Computed values

Formula	Symmetry	System	Theory	Mean density of states in a window of roughly ±0.4 eV centred on E_F [states/eV per atom]
Hf4SiN2	Cmcm	In dopant on a Si site (InSi), 1 in every 4 substituted	DFT-PBEsol	0.383